Q: What does PBEsol give for the (001) surface of AuGa (space group Pnma) (12.6 Å film) (remark: doubtful)?
A: The average DOS within approximately ±0.2 eV of the Fermi level is 0.333 states/eV per atom.

Q: What does r²SCAN give for the (100) surface of TiNiGeSi (space group Pmn21) (5.8 Å film)?
A: The average DOS within approximately ±0.2 eV of the Fermi level is 0.726 states/eV per atom.

Q: What does r²SCAN give for fcc Ca (space group Fm-3m)?
A: The average DOS within approximately ±0.2 eV of the Fermi level is 1.196 states/eV per atom and the Fermi velocity averaged over the Fermi surface is 4.626 10⁵ m/s.

Q: What does PBEsol give for a (010)-oriented Nb₂CN surface (space group Pmmn) (8.8 Å film) (remark: doubtful)?
A: The average DOS within approximately ±0.2 eV of the Fermi level is 0.379 states/eV per atom.

Q: What does PBE give for a (010)-oriented NiPt₅Si₃ surface (space group Amm2) (5.6 Å film)?
A: The average DOS within approximately ±0.2 eV of the Fermi level is 0.470 states/eV per atom.

Q: What does PBEsol give for a (11-20)-oriented TaScC₂ surface (space group R-3m) (4.8 Å film)?
A: The average DOS within approximately ±0.2 eV of the Fermi level is 0.483 states/eV per atom.

Task: estimate the r²SCAN result for a (100)-oriented RuWO₄ surface (space group Cmmm) (6.8 Å film).
Answer: average DOS within approximately ±0.2 eV of the Fermi level 0.635 states/eV per atom

Q: What does vdW-DF2 give for the (11-20) surface of CuCrSe2 (space group R3m) (7.4 Å film)?
A: The average DOS within approximately ±0.2 eV of the Fermi level is 0.241 states/eV per atom, the electron spin polarization in an energy window around EF is 100 % and the highest spin moment of any atom is 3.172 μB.

Task: estimate the PBE+D3(BJ) result for Zr₂SSe₂Te (space group Pm) (remark: doubtful).
Answer: average DOS within approximately ±0.2 eV of the Fermi level 0.143 states/eV per atom

Task: estimate the LDA result for blue gold (In₂Au).
Answer: average DOS within approximately ±0.2 eV of the Fermi level 0.342 states/eV per atom and Fermi velocity averaged over the Fermi surface 11.77 10⁵ m/s

Q: What does revPBE give for a (11-20) thin film of Si₅C (about 7 Å thick ({110} on the underlying cubic axes), with Sn for the outermost Si)?
A: The average DOS within approximately ±0.2 eV of the Fermi level is 0.217 states/eV per atom.

Q: What does PBE give for a (010)-oriented NiPdSi₂ surface (space group P2₁/m) (10.2 Å film)?
A: The average DOS within approximately ±0.2 eV of the Fermi level is 0.376 states/eV per atom.

Task: estimate the PBE result for a (0001)-oriented AuMg₃ surface (space group P6₃/mmc) (12.7 Å film) (remark: doubtful).
Answer: average DOS within approximately ±0.2 eV of the Fermi level 0.315 states/eV per atom

Q: What does PBEsol give for ZrHf₃N₄ (space group C2/m)?
A: The average DOS within approximately ±0.2 eV of the Fermi level is 0.305 states/eV per atom, the Hill-averaged shear modulus GH is 167.6 GPa, the Hill Young's modulus EH is 419.8 GPa, the Poisson's ratio (Hill) is 0.252, the polycrystalline longitudinal sound velocity is 6.400 km/s and the aggregate shear-wave velocity VS is 3.684 km/s.

Q: What does PBE give for a free-standing 2D crystal of FeNb₄Se₈ (space group C2/m) (2 layers) (remark: doubtful)?
A: The average DOS within approximately ±0.2 eV of the Fermi level is 0.445 states/eV per atom.

Task: estimate the LDA (VWN) result for a (001)-oriented B1 YS surface (13.8 Å film).
Answer: average DOS within approximately ±0.2 eV of the Fermi level 0.417 states/eV per atom

Q: What does PBEsol give for InAg (space group P3m1) (remark: doubtful)?
A: The average DOS within approximately ±0.2 eV of the Fermi level is 0.312 states/eV per atom.

Q: What does PBE+D3(BJ) give for a sheet of TlGaSeTe (space group R3m) (1 layer)?
A: The average DOS within approximately ±0.2 eV of the Fermi level is 0.083 states/eV per atom.

Q: What does PBEsol give for a (111) thin film of NiSi₂ (about 9 Å thick, with Cu for the outermost Si)?
A: The average DOS within approximately ±0.2 eV of the Fermi level is 0.413 states/eV per atom.

Q: What does LDA give for a (11-20)-oriented Al₇Cu surface (space group R-3m) (5.7 Å film)?
A: The average DOS within approximately ±0.2 eV of the Fermi level is 0.454 states/eV per atom.

Task: estimate the PBE result for the (11-20) surface of Ti2AlC MAX phase (space group P63/mmc) (4.6 Å film).
Answer: average DOS within approximately ±0.2 eV of the Fermi level 0.832 states/eV per atom

Q: What does r²SCAN give for a (110) thin film of Ni₂Ta (about 11 Å thick, with Ti for the outermost Ni)?
A: The average DOS within approximately ±0.2 eV of the Fermi level is 1.143 states/eV per atom.

Q: What does PBE give for body-centered cubic Mo?
A: The average DOS within approximately ±0.2 eV of the Fermi level is 0.631 states/eV per atom and the Fermi velocity averaged over the Fermi surface is 7.781 10⁵ m/s.

Task: estimate the LDA result for a (10-10) thin film of Mo₂Nb (about 12 Å thick ({211} on the underlying cubic axes)).
Answer: average DOS within approximately ±0.2 eV of the Fermi level 0.743 states/eV per atom